{"formula": "Ta2NiAl3", "sg": "P63/mmc", "xc": "DFT (r2SCAN)", "average DOS within approximately ±0.4 eV of the Fermi level [states/eV per atom]": 0.415}
{"formula": "Zr3Ir2NiZn2Ga", "sg": "Cm", "case": "Hf substituting for Zr (site 1 of 2), 1 in 9", "xc": "MACE-MPA-0 (machine-learned potential)", "energy of substitution [eV]": -0.09}